Computed values

1. tetragonal rutile SnO2, tin-site nickel, charge -1, spin 3/2, about D2h symmetry, nucleus: Sn with 6 O at 2.04 to 2.09 Å, 3.15 Å from the atom with the most spin, mean of 2 alike: PBEsol on HSE06 geometries (remark: the ground state is unsure; the isotropic part lacks core polarization) isotropic ¹¹⁹Sn hyperfine coupling constant A_iso 66.7 MHz, axial component b of the tin-119 hyperfine tensor (A∥ = A_iso + 2b) -1.63 MHz